compound & space group & case & method & remark & result \\
\hline
copper(I) oxide (Cu$_{2}$O) & No. 224 & Ru interstitial & HSE06 & a lower state may be missing; the guest may have taken a host atom's site; this method missed its lab check on levels & ZPL (e⁻ capture at q = +1) 1.04 eV; reorganization energy for electron capture by the q = +1 defect 0.13 eV; mean phonon energy E$_{ph}$ for capture of an electron by the +1 charge state 36 meV; classical electron capture barrier ΔE$_{b}$ (initial charge +1) 1.55 eV; vertical emission energy for radiative electron capture by the +1 state 0.91 eV; full width at half maximum of the emission band at 300 K for electron capture at charge +1 0.21 eV \\
α-cristobalite SiO2(101) with 4.9 single silanols per nm² & - & reaction O-SiH(NMe2)2* + N2O → O-Si(NMe2)2(OH)* + N2 (oxidant's insertion; following O-H* + SiH(NMe2)3 → O-SiH(NMe2)2* + HNMe2; the grafted Si is bonded to one O of the surface), 1.63 nm² cell & transition-state theory on rev-vdW-DF2//r2SCAN+rVV10 & not checked against measurements & log10 k (s⁻¹) for barrier crossing from the adsorbed state, 300 °C -3.3; log10 k (s⁻¹) for barrier crossing from the adsorbed state, 400 °C -0.9 \\
the gas-phase ion-pair formation e⁻ + MgH(NH2) → MgH⁺ + NH2⁻ + e⁻ & - & - & ωB97M-V//ωB97X-D3(BJ) & not checked against measurements & E$_{th}$ (thermochemical, 0 K) 9.86 eV \\
amorphous In-Zn oxide (In:Zn = 1:3) & - & O atom (neighbours Zn at 1.95 Å (which has 4 O), Zn at 2.00 Å (4 O), Zn at 2.02 Å (4 O), Zn at 2.12 Å (3 O); 3.7 Å from the defect) at an O vacancy (charge 0; the missing O was bonded to 2 In and 2 Zn; nearest metals In at 1.4 Å, Zn at 2.1 Å, In at 2.7 Å, Zn at 3.2 Å and Zn at 3.3 Å) & LAK ΔSCF on r2SCAN geometries & not checked against measurements; a learned potential made the glass; includes a lasting rearrangement of the glass & O 1s BE shift vs. mean O BE of the defect-free film 0.13 eV \\
an isolated pair of neutral Mo and Pt atoms & - & lowest electronic state found, head-on collision, by centre-of-mass energy & scalar-relativistic PBE0 & not checked against measurements & distance of closest approach r$_{0}$ at E = 300 eV 0.959 Å; distance of closest approach r$_{0}$ at E = 1000 eV 0.727 Å; distance of closest approach r$_{0}$ at E = 3000 eV 0.533 Å \\
decomposition of adsorbed (CH$_{3}$)$_{3}$CNH$_{2}$ to adsorbed (CH$_{3}$)$_{3}$CNH and adsorbed H on the nitrogen-terminated (10-11) face of ε-TaN & - & - & harmonic transition-state theory on r2SCAN+rVV10//rev-vdW-DF2 & the same calculation in rev-vdW-DF2 missed its lab check on barriers & log₁₀ of the forward rate constant k$_{f}$ (s⁻¹) at 200 °C 5.7; log₁₀ of the forward rate constant k$_{f}$ (s⁻¹) at 300 °C 7.0; log₁₀ of the forward rate constant k$_{f}$ (s⁻¹) at 400 °C 7.9; log10 of the reverse rate constant in s⁻¹ at 300 °C, per site at unit coverages -4.0; common logarithm of the reaction probability per molecule striking the surface from the gas at 300 °C 0.0 \\
MgZr$_{2}$ & No. 166 & r2SCAN structure & HSE06 + Boltzmann transport with a constant mean free path & the same calculation in r2SCAN missed its lab check; the mean Hall coefficient's sign depends on the scattering that is assumed; so anisotropic that a polycrystal's value can lie far from the mean & ordinary Hall coefficient for B ∥ a and ω$_{cτ}$ ≪ 1 at 295 K (R$_{H}$ < 0 for electrons) -4.18 ×10⁻¹⁰ m³/C; normal Hall coefficient at 295 K in a weak magnetic field parallel to c (negative for n-type conduction) -4.59 ×10⁻¹⁰ m³/C; directional mean of the ordinary Hall coefficient for ω$_{cτ}$ ≪ 1 at 295 K (R$_{H}$ < 0 for electrons) -4.32 ×10⁻¹⁰ m³/C \\
1H-MoS$_{2}$ monolayer, free-standing, with one top-side S point vacancy and one Pd atom & - & where it lands from above & r2SCAN+rVV10 & this method missed its lab check & height above the mid-plane of the sheet 1.90 Å \\
p(2×2) asymmetric-dimer reconstruction of clean Si(100) & - & O atom (bonded to 2 H, and to Si of the surface) of intact adsorbed H2O, coverage 0.85 per nm² & PBEsol ΔSCF on r2SCAN+rVV10 geometries & - & O 1s BE (vs. E$_{vac}$ of the adsorbate-free surface, one-point calibration to experiment) 539.79 eV \\
gaseous SiF2ClBr⁺ & - & doublet, cation of: bromochlorodifluorosilane & ωB97X-D3(BJ) & - & zero-point vibrational energy 0.249 eV; harmonic frequency of the softest vibrational mode 98 cm-1; highest harmonic frequency 1100 cm-1 \\
amorphous InGaZnO4 & - & O atom (bonded to 2 In and 1 Ga; 2.98 Å from the defect) at an O vacancy holding one H (charge -1; as H on metal; the missing O was bonded to 2 In and 1 Ga; nearest metals Ga at 2.1 Å, Ga at 2.3 Å, In at 2.6 Å, In at 2.8 Å and In at 3.5 Å) & r2SCAN & such values missed their lab check; a learned potential made the glass; it may ionize in a larger cell; metals trap two of the electrons, and in HSE06 such forms are almost never as stable as charge +1 & ¹⁷O quadrupolar coupling constant C_Q 5.09 MHz; electric field gradient asymmetry parameter 0.49 \\
the gas-phase reaction Mo(NtBu)2Br2 → Mo(NtBu)2Br + Br & - & - & a collision-limit estimate on PBE0-D3(BJ) & not checked against measurements & log10 of the upper limit to the high-pressure-limit rate constant (s⁻¹) at 200 °C -21.1; log10 of the upper limit to the high-pressure-limit rate constant (s⁻¹) at 300 °C -14.3; log10 of the upper limit to the high-pressure-limit rate constant (s⁻¹) at 400 °C -9.6 \\